{"compound": "Cr3Se3S", "space_group": "Cm", "system": "at 300 K", "method": "r²SCAN", "frequency below which heat is carried (50%) [cm-1]": 65, "frequency below which heat is carried (90%) [cm-1]": 130}
{"compound": "Cu₃PSe₂S₂", "space_group": "Pmn2₁", "system": "calculated at 300 K", "method": "r²SCAN", "frequency below which heat is carried (50%) [cm-1]": 35, "frequency below which heat is carried (90%) [cm-1]": 59}
{"compound": "Na₆MnSe₄", "space_group": "P6₃mc", "system": "calculated at 300 K", "method": "r2SCAN+rVV10", "frequency below which heat is carried (50%) [cm-1]": 32, "frequency below which heat is carried (90%) [cm-1]": 84}
{"compound": "L12 Pt3Ag", "space_group": "Pm-3m", "system": "at 600 K", "method": "r²SCAN", "frequency below which heat is carried (50%) [cm-1]": 61, "frequency below which heat is carried (90%) [cm-1]": 120}
{"compound": "manganese orthogermanate", "space_group": "Pnma", "system": "calculated at 300 K", "method": "r2SCAN+U", "frequency below which heat is carried (50%) [cm-1]": 58, "frequency below which heat is carried (90%) [cm-1]": 149}
{"compound": "γ′-gallium selenide", "space_group": "R3̄m", "system": "calculated at 600 K", "method": "r2SCAN+rVV10", "frequency below which heat is carried (50%) [cm-1]": 49, "frequency below which heat is carried (90%) [cm-1]": 105}
{"compound": "SrCaZnSbAs", "space_group": "Cmc21", "system": "at 300 K", "method": "r2SCAN+rVV10", "frequency below which heat is carried (50%) [cm-1]": 41, "frequency below which heat is carried (90%) [cm-1]": 126}
{"compound": "Mn₂FeGaO₆", "space_group": "P1", "system": "calculated at 300 K", "method": "r2SCAN+U", "frequency below which heat is carried (50%) [cm-1]": 85, "frequency below which heat is carried (90%) [cm-1]": 231}
{"compound": "Rb₂Te₅", "space_group": "C2/m", "system": "calculated at 300 K", "method": "r2SCAN+rVV10", "frequency below which heat is carried (50%) [cm-1]": 28, "frequency below which heat is carried (90%) [cm-1]": 87}
{"compound": "sulvanite-type copper tantalum sulfide", "system": "calculated at 600 K", "method": "r²SCAN", "frequency below which heat is carried (50%) [cm-1]": 37, "frequency below which heat is carried (90%) [cm-1]": 69}
{"compound": "Ba2Ru3O10", "space_group": "C2/m", "system": "at 600 K", "method": "r²SCAN", "frequency below which heat is carried (50%) [cm-1]": 53, "frequency below which heat is carried (90%) [cm-1]": 362}
{"compound": "ZnMnIrO6", "space_group": "P-31c", "system": "at 600 K", "method": "r2SCAN+U", "frequency below which heat is carried (50%) [cm-1]": 66, "frequency below which heat is carried (90%) [cm-1]": 183}
{"compound": "Ni₂Mn₃O₈", "space_group": "C2/m", "system": "calculated at 600 K", "method": "r2SCAN+U", "frequency below which heat is carried (50%) [cm-1]": 85, "frequency below which heat is carried (90%) [cm-1]": 220}
{"compound": "ScSiSe₃", "space_group": "R3̄", "system": "calculated at 600 K", "method": "r2SCAN+rVV10", "frequency below which heat is carried (50%) [cm-1]": 49, "frequency below which heat is carried (90%) [cm-1]": 97}
{"compound": "cadmium selenite", "space_group": "Pnma", "system": "calculated at 600 K", "method": "r²SCAN", "frequency below which heat is carried (50%) [cm-1]": 55, "frequency below which heat is carried (90%) [cm-1]": 158}
{"compound": "BaMg₅Bi₄", "space_group": "P3̄m1", "system": "calculated at 300 K", "method": "r2SCAN+rVV10", "frequency below which heat is carried (50%) [cm-1]": 38, "frequency below which heat is carried (90%) [cm-1]": 82}
{"compound": "NiGaCr₄Se₈", "space_group": "F4̄3m", "system": "calculated at 300 K", "method": "r²SCAN", "frequency below which heat is carried (50%) [cm-1]": 48, "frequency below which heat is carried (90%) [cm-1]": 110}
{"compound": "Ba₃HfV₂O₉", "space_group": "C2", "system": "calculated at 600 K", "method": "r2SCAN+U", "frequency below which heat is carried (50%) [cm-1]": 63, "frequency below which heat is carried (90%) [cm-1]": 231}
{"compound": "Na₂ZnSi₂O₆", "space_group": "Fdd2", "system": "calculated at 600 K", "method": "r²SCAN", "frequency below which heat is carried (50%) [cm-1]": 54, "frequency below which heat is carried (90%) [cm-1]": 385}
{"compound": "CaYAgTe₃", "space_group": "Pnma", "system": "calculated at 300 K", "method": "r2SCAN+rVV10", "frequency below which heat is carried (50%) [cm-1]": 25, "frequency below which heat is carried (90%) [cm-1]": 94}
{"compound": "CdAl₂SeS₃", "space_group": "P1", "system": "calculated at 600 K", "method": "r²SCAN", "frequency below which heat is carried (50%) [cm-1]": 32, "frequency below which heat is carried (90%) [cm-1]": 73}
{"compound": "La₆Al₂GeS₁₄", "space_group": "P3", "system": "calculated at 600 K", "method": "r²SCAN", "frequency below which heat is carried (50%) [cm-1]": 36, "frequency below which heat is carried (90%) [cm-1]": 66}
{"compound": "RuP₃O₉", "space_group": "P1̄", "system": "calculated at 300 K", "method": "r²SCAN", "frequency below which heat is carried (50%) [cm-1]": 57, "frequency below which heat is carried (90%) [cm-1]": 207}
{"compound": "CeOCl", "space_group": "P4/nmm", "system": "at 300 K", "method": "r2SCAN+U", "frequency below which heat is carried (50%) [cm-1]": 78, "frequency below which heat is carried (90%) [cm-1]": 347}
{"compound": "YCuSe2", "space_group": "P3m1", "system": "at 300 K", "method": "r²SCAN", "frequency below which heat is carried (50%) [cm-1]": 35, "frequency below which heat is carried (90%) [cm-1]": 72}
{"compound": "Ca₃MoN₄", "space_group": "Pmn2₁", "system": "calculated at 600 K", "method": "r²SCAN", "frequency below which heat is carried (50%) [cm-1]": 67, "frequency below which heat is carried (90%) [cm-1]": 174}
{"compound": "perovskite erbium manganite", "system": "calculated at 600 K", "method": "r2SCAN+U", "frequency below which heat is carried (50%) [cm-1]": 66, "frequency below which heat is carried (90%) [cm-1]": 430}
{"compound": "CdSnAsP", "space_group": "Cc", "system": "calculated at 600 K", "method": "r2SCAN+rVV10", "frequency below which heat is carried (50%) [cm-1]": 30, "frequency below which heat is carried (90%) [cm-1]": 78}
{"compound": "ZrVO₄", "space_group": "P2/c", "system": "calculated at 600 K", "method": "r2SCAN+U", "frequency below which heat is carried (50%) [cm-1]": 103, "frequency below which heat is carried (90%) [cm-1]": 369}
{"compound": "MgGaAlTe₄", "space_group": "I4̄", "system": "calculated at 300 K", "method": "r2SCAN+rVV10", "frequency below which heat is carried (50%) [cm-1]": 32, "frequency below which heat is carried (90%) [cm-1]": 75}
{"compound": "AgP₁₅", "space_group": "P1̄", "system": "calculated at 300 K", "method": "r2SCAN+rVV10", "frequency below which heat is carried (50%) [cm-1]": 132, "frequency below which heat is carried (90%) [cm-1]": 227}
{"compound": "ThFeAsN", "space_group": "P4/nmm", "system": "at 600 K", "method": "r²SCAN", "frequency below which heat is carried (50%) [cm-1]": 64, "frequency below which heat is carried (90%) [cm-1]": 414}